Calculated properties

formula  symmetry  system  theory  result
AlB2N2P  I-4m2  uniaxial strain ∥ [001]: +3%  DD-RSH-CAM  calculated minimum direct band gap 2.393 eV
TaIr2In  I4/mmm  -  DFT (PBEsol)  formation energy -0.4 eV per atom